First-principles data

Crystal & Symmetry & System & Method & Result \\
\hline
PdSn$_3$ intermetallic & Cmce & biaxial ε$_∥$ = -0.5%, (001) plane & r²SCAN & longest distance from Pd to its first shell of neighbours 2.949 Å; strain normal to the (001) plane 0.378 % \\
barium lanthanum iron oxide (BaLaFe$_4$O$_7$) & I-4 & - & r²SCAN & volume 14.4 Å³/atom \\
hafnium zirconium titanium telluride (HfZr$_2$TiTe$_8$) & P2/m & - & TM & density of states within about 0.4 eV of the Fermi level 0.372 states/eV per atom \\
La2NiZnO6 & R-3 & - & r²SCAN & volume 11.5 Å³/atom \\
Ag8CuSb3 & P3m1 & - & SevenNet-0 (machine-learned potential) & energy of formation 0.15 eV/atom \\
PuNTe & P4/nmm & biaxial ε$_∥$ = +2%, (001) plane & HSE12 & net moment 1.15 μB/atom \\
Sn$_2$GeSeTe$_2$ & P3m1 & under biaxial strain of -3% in the (0001) plane, other dimensions fixed & PET-MAD-S 1.6 (machine-learned potential) & energy relative to the unstrained cell 14.63 meV/atom; mean in-plane stress, positive in tension -2.773 GPa \\
hafnium titanium sulfide (Hf$_3$TiS$_8$) & - & isolated sheet & LDA & calculated band gap 0.61 eV \\